Pt(CH3)2(CO)2 adsorbed on Si-terminated PtSi(011) (axes b < a < c) precovered with 3.8 CH3 per nm², 1.58 nm² cell by RPBE//rev-vdW-DF2 (remark: the same calculation in rev-vdW-DF2 missed its lab check on clean surfaces; it may split as it lands) => shift in adsorption energy vs. the clean surface (positive if weaker) 0.33 eV
beta-silicon nitride, Rh$_\text{Si}$ defect, charge 0, spin 1/2, about Cs symmetry, nucleus: Si with 4 N at 1.71 to 1.72 Å, 3.11 Å from the atom with the most spin by HSE (remark: the isotropic part lacks core polarization) => weakest principal silicon-29 hyperfine coupling -8.11 MHz, middle principal silicon-29 HFC value by magnitude -8.39 MHz, largest-magnitude principal value of the ²⁹Si hyperfine tensor -13.5 MHz
Pt solute atom at the [1-10]-axis Σ11 symmetric tilt CSL boundary on the (113) plane of fcc Rh, substituting for Rh 2.3 Å from the boundary plane, one solute atom per 0.84 nm² by r²SCAN (remark: this method missed its lab check) => segregation energy from substitutional solution in bulk rhodium (negative when the solute is bound) -0.01 eV
a-InGaO (In:Ga = 1:5), O atom (neighbours Ga at 1.81 Å (which has 4 O), Ga at 2.03 Å (6 O), In at 2.20 Å (5 O)), defect-free, quenched sample 1, 1 eV broadening, energy scale calibrated to ZnO's measured peak by r²SCAN with a full core hole (remark: not checked against measurements; a learned potential made the glass) => X-ray absorption cross-section σ at O K-edge peak 1 of 3 1.25 Mb, O K-edge absorption cross section at the 2nd of 3 peaks 0.79 Mb, maximum cross-section of the 3rd of 3 peaks in the O K-edge absorption spectrum 0.58 Mb
bare CuO(111), reaction Cu* + BF3(g) → [1 B in Cu's place, with 1 F adsorbed]* + CuF2(g) at a top Cu atom (originally bonded to 3 O), 1.39 nm² cell by rev-vdW-DF2//r²SCAN+rVV10 (remark: not checked against measurements; its electronic state is in doubt; r2SCAN+rVV10 distorts this crystal's cell) => energy change of the conversion reaction 3.15 eV
(101)-oriented alpha-cristobalite SiO$_{2}$ with 4.9 Q3 Si-OH surface sites per nm², band of the Si-O stretch of OH bonded to Al and Si (one mode per cell) at the reacting site after the step O-SiMe3* + AlMe3 → O-AlMe2* + SiMe4 (earlier: SiMe3(NMe2) binds at O-H and loses NMe2 as HNMe2), 1.6 nm² cell by rev-vdW-DF2 (remark: such values missed their lab check in r2SCAN+rVV10; the product may have lower forms; less sure, as it couples to atoms that were held) => vibrational frequency in the harmonic approximation 799 cm^-1
cubic Al$_{4}$Sb$_{3}$As (P-43m), Au$_\text{Al}$ defect, an ordered alloy by r²SCAN+rVV10 (remark: this charge state isn't settled) => d$_{NN}$(Au–As) at q = 0 2.50 angstrom, distance of the Au atom from the lattice site, charge 0 0.19 angstrom
a single Ge adatom on diamond(111), with one H on each top C atom by r²SCAN+rVV10 => nearest-neighbour distance to H at the preferred adsorption site 2.01 angstrom, z$_{ad}$ − z$_{top}$(clean) at the lowest-energy site 2.02 angstrom, Bader charge at the most stable site -0.06 e, unsigned Hirshfeld spin moment of the adatom in its ground-state adsorption site 1.74 Bohr magnetons
a-GaZnO (Ga:Zn = 1:2), O atom (neighbours Ga at 1.84 Å (which has 4 O), Zn at 2.05 Å (4 O), Zn at 2.05 Å (4 O), Zn at 2.09 Å (4 O)), defect-free, quenched sample 5, 1 eV broadening, energy scale calibrated to ZnO's measured peak by LAK with a full core hole on r²SCAN geometries (remark: not checked against measurements; a learned potential made the glass) => O K-edge XAS cross section at the maximum of the sole peak 1.31 Mb
a-InGaO (In:Ga = 1:2), O atom (bonded to 2 In and 1 Ga; 2.78 Å from the defect) at an O vacancy with one H 2.7 Å away (charge -1; as H on metal; the missing O was bonded to 1 In and 2 Ga; the metals nearest to the vacant site are Ga at 0.8 Å, In at 2.3 Å, Ga at 2.8 Å, Ga at 3.2 Å and Ga at 3.5 Å) by r²SCAN (remark: not checked against measurements; a learned potential made the glass; metals trap two of the electrons, and in HSE06 such forms are almost never as stable as charge +1; without the cell's charged background, about 0.2 eV higher per unit of positive charge; with the core hole its sign may differ) => O 1s binding energy shift in the initial-state approximation, relative to the O mean in the pristine film -0.35 eV, O 1s BE shift (initial state only, same atom, defective minus pristine) 0.27 eV
second transition state in the aqueous cleavage of the Si-O bond of SiF3-OSi(OH)3 (a cluster model of SiO2) by water (helped by acetic acid), 3 further explicit waters, etchant at 1 mol/L, associative path; at this point: Si-O forms by B3LYP-D4/C-PCM => length of the Si–O bond to the leaving group 1.677 angstrom, absolute value of the imaginary frequency 76 cm^-1, length of the forming Si–O bond 2.686 angstrom, ∠(forming bond, bond to LG) 79 degrees
wurtzite beryllium oxide (P6$_{3}$mc), H$_\text{i}$ defect, net spin 0 μB at charge +1 and 1 μB at charge 0, in a metastable form at charge 0 by r²SCAN + one-dimensional multiphonon theory with HSE06 coupling (remark: one charge is never the lowest (negative U); other routes probably dominate; such values missed their lab check badly, and real capture can be far faster) => hole-capture cross section of the 0 charge state at 300 K, direct multiphonon process 4.4e-24 cm²
non-crystalline In–Ga–Zn oxide with [In]:[Ga]:[Zn] = 2:1:3, Zn atom (bonded to 4 O at 1.93 to 2.01 Å), defect-free, quenched sample 6 by r²SCAN (remark: such values missed their lab check; a learned potential made the glass) => QCC C_Q for Zn-67 16.0 MHz, electric-field-gradient (EFG) asymmetry η 0.31
a-InZnO (In:Zn = 2:1), In atom (with a share of the trapped electrons; neighbours O at 2.10, 2.15 and 2.17 Å; nearest metal In at 2.78 Å; 1.88 Å from the defect) at an O vacancy holding one H (charge -1; as H on metal; the missing O was bonded to 3 In; nearest metals In at 1.7 Å, In at 1.9 Å, In at 2.2 Å, In at 3.3 Å and In at 3.7 Å) by r²SCAN ΔSCF (remark: not checked against measurements; a learned potential made the glass; it may ionize in a larger cell; metals trap two of the electrons, and in HSE06 such forms are almost never as stable as charge +1; without the cell's charged background, about 0.2 eV higher per unit of positive charge) => In 3d XPS binding energy shift vs. the mean over In atoms in the defect-free film -0.20 eV
O vacancy with added H and OH near the interface of SiO2 on Si(001) (model 3), 0.3 Å into the Si from interface 1 by HISS (remark: one site in one model; a lower structure may be missing; not checked against measurements) => binding energy (positive if bound) relative to a free H atom and a free OH radical (charge 0 before and after) 6.61 eV, binding energy (positive if bound) relative to a free H atom and a free OH radical (Fermi level at the VBM of Si) 6.61 eV, binding energy (positive if bound) relative to a free H atom and a free OH radical (Fermi level at mid-gap of Si) 6.61 eV, binding energy (positive if bound) relative to a free H atom and a free OH radical (Fermi level at the CBM of Si) 6.61 eV
cubic platinum dialuminide (PtAl$_{2}$) (Fm-3m), fluorite-type structure, under a constant hydrostatic pressure of 4 GPa, in shear on (001) along [110], other stresses relaxed, stress and strain counted from the hydrostatic state by GGA-PBEsol (remark: not checked against measurements; in r2SCAN an instability sets in before the peak) => τ$_{ideal}$ (true shear stress, first peak) 7.16 GPa, engineering shear strain γ at the ideal shear strength 26.9 %
O diffusion along the coincidence interface of Cu(111) with two sheets of graphene, matched at 12:13 surface cells, rotated by 16.1°, graphene strained by -1.5% and -1.5% by RPBE+D4 (remark: the same calculation in r2SCAN missed its lab check; an idealized interface) => activation energy for diffusion along [-101] (including any defect formation energy) 0.37 eV, activation energy for diffusion along [1-21] (including any defect formation energy) 0.37 eV, change in diffusion activation energy from bulk to boundary (direction of lowest activation energy) -0.21 eV, Q$_{gb}$ − Q$_{v}$ + E$_{seg}$ (minimum over directions, E$_{seg}$ < 0 for segregation) -2.15 eV
tetragonal ruthenium(IV) oxide (RuO$_{2}$) (P4$_{2}$/mnm), rutile-type structure, in shear on (001) along [010], other stresses relaxed by r²SCAN => ρv² of the slowest elastic wave under 31.5% shear strain 26.9 GPa
hydroxylated bixbyite Y2O3(111), with 3.1 bridging OH per nm², etch step *Y + *OH + HF(g) + HF(g) → *Y-F + HF(g) + H2O(g) (HF turning OH into H2O, with a second HF as the proton's relay), 1.94 nm² cell by ωB97M-V//r²SCAN+rVV10 (remark: not checked against measurements; a barrierless path may exist; a higher saddle may lie on the way; the product is barely a minimum; the saddle covers only a later part of the step; the saddle covers only part of the step; the saddle may be that of another motion) => transition-state energy relative to the adsorbed products 0.01 eV
B-Nb2O5 (C2/c), interstitial F by r²SCAN with HSE06 band edges (remark: a lower state may be missing; the guest may have taken a host atom's site; a further charge may be stable) => highest stable charge state 4 e
gaseous Ni(C2H5)I(PF3)3 by ωB97X-D3(BJ) => μ 3.21 D
wurtzite zinc oxide (P6$_{3}$mc), (N$_\text{O}$ + Si$_\text{Zn}$) complex, charge +1, Cs symmetry, local vibrational mode: the 2nd highest of 10 by r²SCAN (remark: its lab check passed, but had no case like this) => vibrational frequency in the harmonic approximation 770 cm^-1, harmonic frequency with the defect's ²⁸Si replaced by ³⁰Si 759 cm^-1
[V(SO$_{4}$)(H$_{2}$O)$_{5}$]+ (solvent: water), octahedral, triplet, ligand bound by 1 sulfuryl O; ligand, in any protonation state: sulfate by B3LYP-D4/C-PCM with no outer waters => distance from the most positive H to its bonded O atom 0.972 angstrom, ZPVE 375.2 kJ mol⁻¹, number of atoms directly bonded to the vanadium atom 6
Sr/Ta co-doped orthorhombic Pbcn Hf$_{0.5}$Zr$_{0.5}$O$_{2}$ with 3.12% Sr and 6.25% Ta on the cation sites, stress-free, one quasi-random Zr15Hf14Ta2SrO64 cell by r²SCAN (remark: not checked against measurements) => pseudocubic lattice parameter, shortest axis 4.951 angstrom, intermediate axis length of the pseudocubic unit cell 5.238 angstrom, long-axis lattice parameter of the pseudocubic cell 5.750 angstrom
tetragonal niobium trialuminide (NbAl$_{3}$) (I4/mmm), D022 structure, in biaxial tension in (001), equal strains in the plane, free along its normal by r²SCAN => average biaxial true stress at 12% equibiaxial strain 22.8 GPa, average biaxial true stress at 14% equibiaxial strain 23.5 GPa, average biaxial true stress at 16% equibiaxial strain 22.7 GPa
freestanding HfO$_{2}$ membrane with (-111) faces and 6 cation layers, derived from the monoclinic P21/c polymorph, 2×1 cell, bare, doped with 2 La for Hf and 1 O vacancy per 87 Å² cell, dopants in the outermost cation layer by LDA on r²SCAN+rVV10 geometries (remark: the same calculation in r2SCAN+rVV10 missed its lab check) => relative energy of La at this site vs. the film center (negative if more stable here) -1.867 eV per La
interstitially dissolved O in the subsurface region of NiSi(010) terminated by Ni and Si, axes b < a < c, 1.7 O atoms/nm², most stable site up to 2.15 Å deep by rev-vdW-DF2 (remark: this method missed its lab check on pure metals) => ΔE$_{abs}$ of O vs. gas-phase H$_{2}$O − H$_{2}$ (negative = exothermic) 1.69 eV, energy relative to the O adatom 2.85 eV
the reaction SiHCl3* → SiCl3* + H* on Si-terminated tetragonal MoSi2(112) precovered with 16.9 Si per nm², 1.24 nm² cell by r²SCAN+rVV10//rev-vdW-DF2 (remark: the same calculation in rev-vdW-DF2 missed its lab check on clean surfaces' barriers; the surface itself rearranges; the layer rearranges into a lower form than its reference; the layer has a lower arrangement that the search missed; counts from the reactant's rearranged layer) => activation energy (E$_{a}$) relative to the adsorbed reactant state 0.51 eV
HZO (HfZrO$_{4}$) (Pc), (Al$_\text{Zr}$ + La$_\text{Hf}$) complex, polar orthorhombic phase, Hf and Zr in alternate (001) planes, charge -2 by r²SCAN (remark: such values missed their lab check, which had only other elements; the frozen core may make Hf's shifts 10 to 20% too large) => initial-state Hf 4f BE shift vs. pristine bulk (one atom, 3.6 Å from defect center) -0.54 eV, initial-state Hf 4f BE shift vs. pristine bulk (one atom, 4.5 Å from defect center) -0.27 eV
a-GaZnO (Ga:Zn = 1:1), O atom (bonded to 1 Ga and 2 Zn; 2.52 Å from the defect) at an O vacancy holding two H (charge +2; as one H on metal and a hydroxyl; the missing O was bonded to 2 Ga and 1 Zn; nearest metals Zn at 1.7 Å, Ga at 1.8 Å, Ga at 3.0 Å, Ga at 3.1 Å and Ga at 3.6 Å) by r²SCAN (remark: such values missed their lab check; a learned potential made the glass; includes a lasting rearrangement of the glass) => NQCC C_Q for ¹⁷O 3.94 MHz, electric-field-gradient (EFG) asymmetry η 0.44
cassiterite (tin dioxide), Va$_\text{Sn}$ defect, net spin 1 μB at charge -3 and 0 μB at charge -4 by DD-r²SCAN + one-dimensional multiphonon theory with HSE06 coupling (remark: an unsure charge correction; the carrier changes its orbital on the way; from an extrapolated curve; other routes probably dominate; such values missed their lab check badly, and real capture can be far faster) => hole-capture cross section of the -4 charge state at 300 K, direct multiphonon process 5.9e-22 cm²
Ga7AlAs8 (F-43m), Ru on Ga's site, an ordered alloy, on the 4a site with 4 As neighbours at a mean 2.46 Å, with the pure elements as reservoirs by rev-vdW-DF2 with HSE06 band edges (remark: not checked against measurements) => formation energy with the Fermi level at midgap 2.21 eV, lowest-formation-energy charge state at midgap 1 e